Computed values

Formula & System & Theory & Minimum V–O interatomic distance in charge state +1 [Å] & V displacement from the ideal lattice site, charge state +1 [Å] & Minimum V–O interatomic distance in charge state 0 [Å] & V displacement from the ideal lattice site, charge state 0 [Å] & Minimum V–O interatomic distance in charge state -1 [Å] & V displacement from the ideal lattice site, charge state -1 [Å] \\
\hline
rhombohedral BaTiO$_3$ & vanadium substitutional on Ti & r²SCAN & 1.75 & 0.05 & 1.77 & 0.02 & 1.98 & 0.09 \\